First-principles data

## PtF₅ adsorbed on Si-terminated PtSi(011) (axes b < a < c)
rev-vdW-DF2 results
remark: some starts fell apart, so it may be short-lived
minimum Pt-Pt bond length between adsorbate and surface: 2.71 Å
nearest surface Si distance from adsorbate F: 1.68 Å
longest intra-adsorbate Pt-F bond length: 2.26 Å